DFT results

At the PBEsol level, rhombohedral ordered Sc0.5In0.5N in R-3m, no. 166 (-3.6% (0001) biaxial strain, out-of-plane dimension fixed) shows a computed energy band gap of 1.61 eV.
According to LDA, orthorhombic FeMg3F8 in Cmmm, no. 65 ([010]–[100] shear strain: +5.4%) has a computed energy band gap of 0.00 eV.
Experimentally, Se (grey (trigonal), P3121) has a band gap of 1.8 eV. At the rev-vdW-DF2 level, Se in Pm-3m shows a computed energy band gap of 0.00 eV.
According to HSE06@PBE, tetragonal HfGeSi4N8 in I-4, no. 82 has a computed energy band gap of 3.89 eV.